Computed values

compound	symmetry	case	functional	remark	vacuum work function [eV]	experiment
MoSi$_6$Zr$_2$(001) surface	C222, No. 21	6.7 Å thick film	HSE06	-	3.37	-
Al$_2$CTi$_6$(111) surface	Fm$\bar{3}$m, No. 225	14.1 Å thick film	PBEsol	-	4.36	-
Ir$_2$Rh(110) surface	P4/mmm, No. 123	7.6 Å thick film	r2SCAN	-	5.46	-
BaIn$_5$Y$_4$(110) surface	P4/mmm, No. 123	10.7 Å thick film	HSE06	-	3.33	-
Pt2GeSn	Pmmn	(100) surface, 4.0 Å film	HSE06	-	4.75	-
TiNb2CN2	I4/mmm	(110) surface, 4.3 Å film	r²SCAN+SOC	-	2.98	-
CaNiRhSi$_2$(100) surface	I$\bar{4}$m2, No. 119	4.0 Å thick film	r²SCAN+rVV10	-	4.12	-
BiS$_4$Sr$_3$(100) surface	I4/mmm, No. 139	15.0 Å thick film	HSE06	doubtful	2.08	-
Sc4Ag2ZnGa	R-3m	(11-20) surface, 4.7 Å film	SOGGA	-	3.74	-
Mo$_3$Ti$_4$	-	(10$\bar{1}$1)-oriented film, slab thickness ca. 11 Å, Miller indices {433} in the underlying cubic lattice, Hf substitution at the outermost Ti positions	HSE06	-	2.95	-
Ag$_3$Al$_2$Cu	-	(110)-oriented film, roughly 9 angstroms thick, using the ordered phase's crystallographic axes	HISS	doubtful	4.48	-
InSn2	I4/mmm	(001) surface, 22.1 Å film	WC	-	3.92	-
Ag$_5$PdSn$_2$(11$\bar{2}$0) surface	P3m1, No. 156	6.1 Å thick film	PBEsol	-	4.32	-
MgAg3Ga3	-	(10-11) film, about 13 Å thick (on the ordered crystal's own axes), with Li for the outermost Ag	PBEsol	-	3.55	-
InPdTiZr(110) surface	P4mm, No. 99	12.8 Å thick film	r2SCAN	-	4.06	-
EuGe$_3$Pt(100) surface	I4mm, No. 107	6.7 Å thick film	HSE06	-	4.14	-
ScZn$_3$Zr	-	(010)-oriented film, approximately 13 Å thick, indexed in the ordered unit cell, with Mg on the outermost Sc sites	PBEsol	-	3.71	-
HfTiNi2	-	(11-20) film, about 8 Å thick (on the ordered crystal's own axes), with Co for the outermost Ni	HSE06	-	4.01	-
Sr2Au2Bi	-	(110) film, about 14 Å thick (on the ordered crystal's own axes), with Ca for the outermost Sr	PBEsol	doubtful	3.12	-
ZrTi2Nb2N5	I4mm	(110) surface, 4.4 Å film	HSEsol	-	2.42	-
NbNi$_2$	-	(001)-oriented film, approximately 11 Å thick, indexed in the ordered unit cell, with W on the outermost Nb sites	AM05	-	4.77	-
Mg$_2$Pt$_3$Ta(101) surface	P4/mmm, No. 123	11.1 Å thick film	PBEsol	-	4.31	-
V2W	-	(10-10) film, about 11 Å thick ({211} on the underlying cubic axes), with Cr for the outermost V	r2SCAN	-	4.33	-
RuTi$_2$(100) surface	I4/mmm, No. 139	7.6 Å thick film	vdW-DF-cx	-	3.05	-
IrRh$_4$(110) surface	I4/m, No. 87	12.7 Å thick film	EV93	-	3.97	-
Ni$_2$SSe$_3$	-	neutral S vacancy (V$_{\mathrm{S}}$) in a sheet, 36-atom simulation cell	HSE06	doubtful	5.46	-
bct tin(001) surface	I4/mmm, No. 139	6.7 Å thick film	WC	-	3.99	Sn (hexagonal): work function = 4.38 eV (photoelectric effect)
AgCu$_3$(001) surface	Imma, No. 74	22.1 Å thick film	r2SCAN	-	4.32	-
CuIr$_2$Nb	-	(100)-oriented film, ~8 Å slab cut parallel to the {110} planes of the tetragonal parent structure	TM	-	4.65	-
C$_5$MoTa$_2$Zr$_2$(010) surface	Imm2, No. 44	6.8 Å thick film	PBEsol	-	3.51	-
AgAl$_2$SiSr(010) surface	Imm2, No. 44	6.6 Å thick film	r2SCAN	-	3.70	-
Al$_3$PdSi$_2$Y$_3$(10$\bar{1}$0) surface	P$\bar{6}$2m, No. 189	11.8 Å thick film	mBEEF	-	3.00	-